Simulation summary

Compound, Symmetry, System, Theory, Remark, Result
ZrHfO4, Pc, "silver substituting for hafnium, polar orthorhombic phase, Hf and Zr in alternate (001) planes, charge 0, spin 1/2, about C1 symmetry, nucleus: Zr with 7 O at 2.09 to 2.26 Å, 2.09 Å from the atom with the most spin", HSE, -, net spin within the atom's Voronoi cell -0.005 electrons; net s-electron spin within the atom's projector augmented-wave sphere -0.002 electrons; d contribution to the site's PAW-sphere spin magnetisation -0.005 electrons
4H-SiC, -, "pair made of boron substituting for carbon and phosphorus substituting for carbon, 4H polytype, charge +1, spin 1/2, on the quasi-cubic site of C and the quasi-cubic site of C, about C1 symmetry, nucleus: Si with 3 C at 1.87 to 1.88 Å and 1 B at 2.01 Å, 2.01 Å from the atom with the most spin", PBEsol on HSE06 geometries, -, net spin within the atom's Voronoi cell 0.083 electrons
periclase (MgO), -, "pair made of scandium substituting for magnesium and hydrogen in an interstitial position, charge +1, spin 1/2, about C3v symmetry, nucleus: Sc with 1 H at 1.93 Å and 6 O at 2.11 to 2.13 Å, part of the defect, 1.93 Å from the atom with the most spin", PBEsol on HSE06 geometries, this charge is never the stable one, net spin within the atom's Voronoi cell 0.066 electrons
zinc-blende GaP, F-43m, "zirconium substituting for gallium, charge -1, spin 1, about Td symmetry, nucleus: Ga with 4 P at 2.33 to 2.37 Å, 3.91 Å from the atom with the most spin, mean of 12 alike", r²SCAN on HSE06 geometries, -, net spin within the atom's Voronoi cell 0.024 electrons
monoclinic HfO2, P21/c, "interstitial Ag, charge 0, spin 1/2, about C1 symmetry, nucleus: Hf with 7 O at 2.03 to 2.30 Å, 4.36 Å from the atom with the most spin", r²SCAN on HSE06 geometries, this charge is never the stable one, net spin within the atom's Voronoi cell 0.018 electrons
anatase TiO2, I4_1/amd, "nickel substituting for titanium, charge -1, spin 1/2, about D2d symmetry, nucleus: Ni with 6 O at 1.85 to 1.99 Å, part of the defect and with the most spin", DD-PBE0 on HSE06 geometries, -, net spin within the atom's Voronoi cell 0.870 electrons
monoclinic ZrO2, P2_1/c, "pair made of magnesium substituting for zirconium and an oxygen-site vacancy, charge -1, spin 1/2, on the O site with 3 Zr at a mean 2.09 Å, about C1 symmetry, nucleus: Zr with 6 O at 2.05 to 2.26 Å, 3.43 Å from the atom with the most spin", r²SCAN on HSE06 geometries, -, net spin within the atom's Voronoi cell 0.257 electrons
β-Si3N4, -, "rhodium substituting for silicon, charge 0, spin 1/2, about Cs symmetry, nucleus: Si with 4 N at 1.71 to 1.72 Å, 3.11 Å from the atom with the most spin", HSE, -, net spin within the atom's Voronoi cell 0.006 electrons; net s-electron spin within the atom's projector augmented-wave sphere 0.001 electrons; atomic p spin population ρp (PAW sphere) 0.003 electrons; d contribution to the site's PAW-sphere spin magnetisation 0.002 electrons
wurtzite GaN, P63mc, "Mn on Ga's site next to P on N's site, charge 0, spin 2, about C3v symmetry, nucleus: Mn with 3 N at 1.99 Å and 1 P at 2.24 Å, part of the defect and with the most spin", r²SCAN on HSE06 geometries, -, net spin within the atom's Voronoi cell 3.752 electrons
α-Ge, -, "manganese in an interstitial position, at the measured lattice, charge +1, spin 2, about C3v symmetry, nucleus: Ge with 4 Ge at 2.43 to 2.44 Å, 5.02 Å from the atom with the most spin, mean of 3 alike", PBEsol on HSE06 geometries, -, net spin within the atom's Voronoi cell 0.019 electrons
diamond (C), -, "pair made of substitutional aluminum and substitutional nitrogen, charge +1, spin 1/2, about Cs symmetry, nucleus: C with 4 C at 1.50 to 1.56 Å, 1.5 Å from the atom with the most spin, mean of 2 alike", r²SCAN on HSE06 geometries, probably depends on the cell's size, net spin within the atom's Voronoi cell 0.008 electrons
rutile SnO2, P4_2/mnm, "pair made of antimony substituting for tin and zinc substituting for tin, charge 0, spin 1/2, about Cs symmetry, nucleus: Sn with 6 O at 2.02 to 2.10 Å, 4.8 Å from the atom with the most spin, mean of 2 alike", HSE, -, net spin within the atom's Voronoi cell 0.000 electrons
diamond cubic Si, Fd-3m, "pair made of substitutional indium and substitutional selenium, charge 0, spin 1/2, about C3v symmetry, nucleus: Se with 3 Si at 2.48 Å and 1 In at 2.74 Å, part of the defect, 2.48 Å from the atom with the most spin", r²SCAN on HSE06 geometries, probably depends on the cell's size, net spin within the atom's Voronoi cell 0.028 electrons
ZrSiO4, I4_1/amd, "phosphorus substituting for silicon, charge 0, spin 1/2, about Cs symmetry, nucleus: P with 4 O at 1.52 to 1.55 Å, part of the defect, 3.69 Å from the atom with the most spin", DD-PBE0 on HSE06 geometries, this charge is never the stable one, net spin within the atom's Voronoi cell 0.008 electrons
sapphire (Al2O3), -, "pair made of carbon substituting for aluminum and calcium substituting for aluminum, charge -1, spin 1/2, about C1 symmetry, nucleus: Al with 6 O at 1.83 to 1.97 Å, 2.7 Å from the atom with the most spin", HSE, -, net spin within the atom's Voronoi cell 0.010 electrons; net s-electron spin within the atom's projector augmented-wave sphere 0.004 electrons; atomic p spin population ρp (PAW sphere) 0.004 electrons; d contribution to the site's PAW-sphere spin magnetisation 0.002 electrons
A-type La2O3, -, "pair made of aluminum substituting for lanthanum and yttrium substituting for lanthanum, charge -1, spin 1/2, about Cs symmetry, nucleus: La with 7 O at 2.37 to 2.82 Å, 5.21 Å from the atom with the most spin", HSE, -, net spin within the atom's Voronoi cell 0.061 electrons; atomic p spin population ρp (PAW sphere) 0.002 electrons; d contribution to the site's PAW-sphere spin magnetisation 0.025 electrons; f-orbital spin population in the atom's PAW sphere 0.007 electrons
antiferrodistortive TiSrO3, -, "molybdenum substituting for titanium, charge +1, spin 1/2, about C1 symmetry, nucleus: Ti with 6 O at 1.89 to 2.02 Å, 3.92 Å from the atom with the most spin", DD-PBE0 on HSE06 geometries, some of the distortion may be the host's own, net spin within the atom's Voronoi cell 0.030 electrons
wurtzite AlN, P6_3mc, "pair made of calcium substituting for aluminum and calcium substituting for aluminum, charge +1, spin 3/2, about C1 symmetry, nucleus: Al with 4 N at 1.85 to 1.90 Å, 3.54 Å from the atom with the most spin", PBEsol on HSE06 geometries, the ground state is unsure, net spin within the atom's Voronoi cell -0.003 electrons
zinc-blende SiGe, -, "vanadium in an interstitial position, an ordered alloy, charge +2, spin 3/2, about Td symmetry, nucleus: Si with 4 Ge at 2.39 to 2.40 Å, 4.62 Å from the atom with the most spin, mean of 12 alike", HSE, -, net spin within the atom's Voronoi cell -0.003 electrons; atomic p spin population ρp (PAW sphere) -0.003 electrons
bixbyite In2O3, Ia-3, "technetium substituting for indium, charge +3, spin 1/2, on the In site with 6 O at a mean 2.19 Å, about C2 symmetry, nucleus: In with 5 O at 2.08 to 2.20 Å, 3.48 Å from the atom with the most spin, mean of 2 alike", HSE, -, net spin within the atom's Voronoi cell 0.001 electrons; net s-electron spin within the atom's projector augmented-wave sphere 0.001 electrons; atomic p spin population ρp (PAW sphere) 0.001 electrons
ZnGaInO4, P2/m, "pair made of tungsten substituting for indium and zinc on the gallium site, Ga and Zn ordered in rows, charge 0, spin 1, on the In site with 6 O at a mean 2.19 Å, about Cs symmetry, nucleus: W with 6 O at 2.02 to 2.14 Å, part of the defect and with the most spin", r²SCAN on HSE06 geometries, sensitive to the k-mesh, net spin within the atom's Voronoi cell 1.475 electrons
zinc-blende InP, -, "pair made of carbon substituting for phosphorus and phosphorus on the indium site, charge 0, spin 1/2, about Cs symmetry, nucleus: C with 1 P at 1.79 Å and 3 In at 2.32 to 2.35 Å, part of the defect, 3.82 Å from the atom with the most spin", r²SCAN on HSE06 geometries, -, net spin within the atom's Voronoi cell 0.055 electrons
HfSiO4, I41/amd, "Ni on Hf's site, charge 0, spin 1, about C1 symmetry, nucleus: Ni with 6 O at 2.02 to 2.21 Å, part of the defect and with the most spin", HSE, -, net spin within the atom's Voronoi cell 1.781 electrons; net s-electron spin within the atom's projector augmented-wave sphere 0.003 electrons; atomic p spin population ρp (PAW sphere) 0.003 electrons; d contribution to the site's PAW-sphere spin magnetisation 1.756 electrons
α-quartz SiO2, P3221, "Hf on Si's site next to S on O's site, charge -1, spin 1/2, about C1 symmetry, nucleus: Hf with 3 O at 1.94 to 1.97 Å and 1 S at 2.42 Å, part of the defect and with the most spin", HSE, this charge is never the stable one, net spin within the atom's Voronoi cell 0.413 electrons; net s-electron spin within the atom's projector augmented-wave sphere 0.009 electrons; atomic p spin population ρp (PAW sphere) 0.010 electrons; d contribution to the site's PAW-sphere spin magnetisation 0.245 electrons
beta-Ga2O3, C2/m, "pair made of iron substituting for gallium and nitrogen substituting for oxygen, charge +1, spin 5/2, on the Ga site with 6 O at a mean 2.00 Å and the O site with 3 Ga at a mean 1.87 Å, about Cs symmetry, nucleus: Fe with 5 O at 1.94 to 2.13 Å and 1 N at 2.09 Å, part of the defect and with the most spin", DD-PBE0 on HSE06 geometries, -, net spin within the atom's Voronoi cell 4.288 electrons